Q: What does hybrid DFT (HSE06) give for an N vacancy close to the SiO2/GaN interface for the two polar orientations of GaN (GaN side of interface 1, the Ga-face (0001) of GaN facing SiO2, 1.3 Å in, 4 Ga neighbours) (remark: one site in one model)?
A: The net spin polarization N↑ − N↓ in charge state -2 is 1 Bohr magnetons, the shortest Ga-Ga distance across the vacancy in charge state -2 is 2.56 Å and the largest atomic Hirshfeld spin population, on Ga, charge state -2 is 0.36 Bohr magnetons.

Q: What does HSE06-D3(BJ) on r2SCAN+rVV10 geometries give for a single Br atom on free-standing single-layer 1H-WS2 with a monovacancy in the upper S plane (where it lands from below)?
A: The total spin magnetic moment is 1 Bohr magnetons and the theoretical HOMO–LUMO gap at the Γ point in a periodic sheet of 80 atoms is 1.44 eV.

Q: What does hybrid DFT (HSE06) give for a threefold-coordinated Si atom (Si_3≡Si•) near the interface of Al-doped HfO2/SiO2 on Si(001) (0.7 Å inside the Si from interface 4, where its bottom (001) surface meets SiO2) (remark: one site in one model)?
A: The net spin polarization N↑ − N↓ in charge state 0 is 1 Bohr magnetons, the closest-neighbor bond length of the Si atom, to another Si, charge state 0 is 2.315 Å, the net atomic charge on the Si atom from IAO population analysis, charge state 0 is -0.04 e and the largest atomic Hirshfeld spin population, on Si, charge state 0 is 0.55 Bohr magnetons.

Task: estimate the hybrid DFT (HSE06) result for complex of one oxygen vacancy and 2 fluorine atoms near the a-Al2O3/a-InGaZnO4 interface (at a depth of 0.7 Å in amorphous InGaZnO4 from interface 2) (remark: one site in one model).
Answer: net spin polarization N↑ − N↓ in charge state +1 1 Bohr magnetons and largest atomic Hirshfeld spin population, on O, charge state +1 0.51 Bohr magnetons

Q: What does hybrid DFT (HSE06) give for a V_O–La complex (2 La in place of 2 Hf adjacent to the vacancy) near the HfO2/In2O3 interface (both amorphous) (at a depth of 5.4 Å in amorphous HfO2 from interface 1) (remark: one site in one model)?
A: The net spin polarization N↑ − N↓ in charge state +2 is 0.00 Bohr magnetons.

Q: What does RPBE-D3(0) on r2SCAN+rVV10 geometries give for one Cl atom on suspended graphene with a hexagonal hexavacancy whose 6 edge carbons are substituted with N (at the TS for diffusion through the layer)?
A: The total spin magnetic moment is 1.41 Bohr magnetons.

Q: What does hybrid DFT (HSE06) give for oxygen-vacancy–fluorine complex near the interface of an amorphous HfO2 film on amorphous InGaZn4O7 (at a depth of 0.9 Å in amorphous InGaZn4O7 from interface 2) (remark: one site in one model)?
A: The net spin polarization N↑ − N↓ in charge state +1 is 0.00 Bohr magnetons, the distance from the F atom to its nearest bonded neighbor, Zn, in the +1 charge state is 2.008 Å and the net atomic charge on the F atom from IAO population analysis, charge state +1 is -0.64 e.

Q: What does hybrid DFT (HSE06) give for oxygen-vacancy–sulfur complex near the interface of an amorphous Al2O3 film on amorphous In3GaZn2O8 (at a depth of 0.4 Å in amorphous In3GaZn2O8 from interface 1) (remark: one site in one model; the passivant doesn't stay bonded at the defect)?
A: The net spin polarization N↑ − N↓ in charge state +4 is 0.00 Bohr magnetons, the distance from the S atom to its nearest bonded neighbor, O, in the +4 charge state is 1.584 Å and the net atomic charge on the S atom from IAO population analysis, charge state +4 is 0.83 e.

Task: estimate the hybrid DFT (HSE06) result for interstitial H near the interface of SiO2 on Si0.75Ge0.25(001) strained to Si (2.0 Å into the amorphous SiO2 from interface 2, bonded to 1 O at charge +1, bonded to 1 H at charge -1) (remark: one site in one model; the defect moves or rebonds away from this site; its depth differs with its charge).
Answer: net spin polarization N↑ − N↓ in charge state -1 0.00 Bohr magnetons, closest-neighbor bond length of the H atom, to another H, charge state -1 0.739 Å and net atomic charge on the H atom from IAO population analysis, charge state -1 -0.03 e

Q: What does hybrid DFT (HSE06) give for a Ga dangling bond (backed by three N) with Si in place of the Ga near the interface of Si3N4 on the polar faces of GaN (0.6 Å into the GaN from interface 1, the Ga face, (0001), of GaN against Si3N4) (remark: one site in one model)?
A: The net spin polarization N↑ − N↓ in charge state 0 is 0.00 Bohr magnetons, the distance from the Si atom to its nearest bonded neighbor, N, in the 0 charge state is 1.857 Å and the net atomic charge on the Si atom from IAO population analysis, charge state 0 is 0.79 e.

Task: estimate the hybrid DFT (HSE06) result for a threefold-coordinated N with a dangling bond (bonded to three Ga) near the Al2O3/Al0.25Ga0.75N(0001) interface (Al2O3/Al0.25Ga0.75N interface 2, nitrogen-polar (000-1) orientation of the Al0.25Ga0.75N, 1.2 Å into the Al0.25Ga0.75N) (remark: one site in one model).
Answer: net spin polarization N↑ − N↓ in charge state 0 1 Bohr magnetons, distance from the N atom to its nearest bonded neighbor, Ga, in the 0 charge state 1.941 Å, net atomic charge on the N atom from IAO population analysis, charge state 0 -0.57 e and largest atomic Hirshfeld spin population, on N, charge state 0 0.77 Bohr magnetons

Q: What does hybrid DFT (HSE06) give for Si on C's site near the interface of SiO2 on 4H-SiC(11-20) (3.7 Å into the 4H-SiC from interface 2, at a site bonded to 4 Si) (remark: one site in one model; its depth differs with its charge)?
A: The net spin polarization N↑ − N↓ in charge state +2 is 0.00 Bohr magnetons, the distance from the Si atom to its nearest bonded neighbor, C, in the +2 charge state is 1.881 Å and the net atomic charge on the Si atom from IAO population analysis, charge state +2 is 0.72 e.

Task: estimate the DFT (r2SCAN) result for an extra Mo atom in hydrogenated amorphous silicon carbide (SiC:H) with 42% H (charge +2, mean over cells' lowest sites) (remark: the glass is a bond-switching model).
Answer: total magnetic moment 0.7 Bohr magnetons

Q: What does hybrid DFT (HSE06) give for interstitial-type H defect near the boundary of non-crystalline Al2O3 on non-crystalline InGaZn4O7 (host a-Al2O3, depth from interface 2: 1.5 Å, bonded neighbors: 1 O at q = +1, 2 Al at q = -1) (remark: one site in one model)?
A: The net spin polarization N↑ − N↓ in charge state 0 is 1 Bohr magnetons, the net atomic charge on the H atom from IAO population analysis, charge state 0 is 0.06 e and the largest atomic Hirshfeld spin population, on H, charge state 0 is 0.33 Bohr magnetons.

Q: What does HSE06+D3(BJ) give for a Se vacancy near the interface of amorphous HfO2 on monolayer WSe2 (distance 1.6 Å from interface 1 into the WSe2 monolayer, site bonded to 3 W atoms) (remark: one site in one model)?
A: The net spin polarization N↑ − N↓ in charge state 0 is 0.00 Bohr magnetons and the shortest W-W distance across the vacancy in charge state 0 is 3.09 Å.

Task: estimate the hybrid DFT (HSE06) result for 2% biaxially compressed free-standing ML 2H-WSe2 containing one Re_W defect (remark: such sites, shapes and spins missed their lab check).
Answer: total spin magnetisation (q = +1) 0.0 Bohr magnetons, minimum Re–Se distance for defect charge +1 2.49 Å, Bader net charge on rhenium in charge state +1 0.62 e, total spin magnetisation (q = 0) 1 Bohr magnetons, minimum Re–Se distance for defect charge 0 2.46 Å and Bader net charge on rhenium in charge state 0 0.66 e

Q: What does hybrid DFT (HSE06) give for As_S point defect in suspended monolayer 1T-PtS2 (remark: such sites, shapes and spins missed their lab check)?
A: The total spin magnetisation (q = -1) is 0.0 Bohr magnetons, the minimum As–Pt distance for defect charge -1 is 2.47 Å and the Bader net charge on arsenic in charge state -1 is 0.41 e.

Q: What does hybrid DFT (HSE06) give for Si interstitial near the SiO2/Si3N4 interface (6.6 Å into the amorphous Si3N4 from interface 2, bonded to 4 N at charge +4, bonded to 1 H + 2 N + 1 Si at charge -2) (remark: one site in one model; the defect moves or rebonds away from this site)?
A: The net spin polarization N↑ − N↓ in charge state +3 is 1 Bohr magnetons, the distance from the Si atom to its nearest bonded neighbor, N, in the +3 charge state is 1.711 Å, the net atomic charge on the Si atom from IAO population analysis, charge state +3 is 1.19 e and the largest atomic Hirshfeld spin population, on Si, charge state +3 is 0.45 Bohr magnetons.

Q: What does hybrid DFT (HSE06) give for a vacant O site near the interface of orthorhombic-phase Hf0.5Zr0.5O2(100) on amorphous SiO2 (0.4 Å from interface 2 on the o-Hf0.5Zr0.5O2 side, site with 1 Hf and 1 Zr neighbours) (remark: one site in one model)?
A: The net spin polarization N↑ − N↓ in charge state 0 is 0.00 Bohr magnetons and the shortest Hf-Zr distance across the vacancy in charge state 0 is 3.15 Å.

Q: What does hybrid DFT (HSE06) give for complex of one oxygen vacancy and 2 hydrogen atoms near the a-HfO2/a-InGa3Zn2O8 interface (at a depth of 6.3 Å in amorphous InGa3Zn2O8 from interface 1) (remark: one site in one model; the passivant doesn't stay bonded at the defect; the defect moves or rebonds away from this site)?
A: The net spin polarization N↑ − N↓ in charge state +4 is 0.00 Bohr magnetons.

Q: What does hybrid DFT (HSE06) give for interstitial H near the interface of pseudomorphic Si0.75Ge0.25 on Si(001) (6.8 Å into the Si from interface 1, bonded to 2 Si at charge +1, bonded to 1 Si at charge -1) (remark: one site in one model)?
A: The net spin polarization N↑ − N↓ in charge state -1 is 0.00 Bohr magnetons, the distance from the H atom to its nearest bonded neighbor, Si, in the -1 charge state is 1.713 Å and the net atomic charge on the H atom from IAO population analysis, charge state -1 is -0.24 e.

Task: estimate the hybrid DFT (HSE06) result for Cr_Zr point defect in suspended monolayer 1T-ZrS2 (remark: the spin is unsure; may be a broken-symmetry spin state; a carrier spreads over the cell; such sites, shapes and spins missed their lab check).
Answer: total spin magnetisation (q = 0) 2 Bohr magnetons

Task: estimate the hybrid DFT (HSE06) result for In on Sn's site in free-standing monolayer SnS (puckered) (remark: such sites, shapes and spins missed their lab check).
Answer: total spin magnetisation (q = +1) 0.0 Bohr magnetons, minimum In–S distance for defect charge +1 2.47 Å, Bader net charge on indium in charge state +1 1.35 e, total spin magnetisation (q = 0) 1 Bohr magnetons, minimum In–S distance for defect charge 0 2.55 Å and Bader net charge on indium in charge state 0 0.98 e

Q: What does hybrid DFT (HSE06) give for a Ga vacancy near the interface of Al2O3 on GaN(0001) (3.4 Å into the GaN from interface 1 (Ga-face (0001) GaN against Al2O3), site bonded to 4 N) (remark: one site in one model; the defect moves or rebonds away from this site)?
A: The net spin polarization N↑ − N↓ in charge state +1 is 0.00 Bohr magnetons and the shortest N-N distance across the vacancy in charge state +1 is 1.55 Å.